Compound; Space group; Case; Functional; Distance from Te to its nearest atom (in the bulk, charge +2) [Å]; Löwdin charge of Te (in the bulk, charge +2) [e]
Si; No. 227; Te_Si at the 30° Shockley partial, Burgers vector 1/6⟨112⟩, line along ⟨110⟩, glide plane (111), core structure: glide set, with its core atoms paired along the line, one defect per 15.4 Å of line; r2SCAN; 2.63; 0.43